Compound, Case, Functional, Remark, Quadrupole coupling C_Q of ⁷¹Ga [MHz], Field-gradient asymmetry η
amorphous form of InGaZnO₄, "Ga atom (with a share of the trapped electrons; neighbours O at 1.84, 1.88 and 1.98 Å; nearest metal In at 2.65 Å; 2.17 Å from the defect) at an O vacancy holding one H (charge -1; as H on metal; the missing O was bonded to 3 In and 1 Ga; nearest metals Ga at 2.0 Å, Ga at 2.2 Å, In at 2.3 Å, In at 2.3 Å and In at 2.9 Å)", HSE06 on r²SCAN geometries, "such values missed their lab check; a learned potential made the glass; metals trap two of the electrons, and in HSE06 such forms are almost never as stable as charge +1; includes a lasting rearrangement of the glass", 23.1, 0.35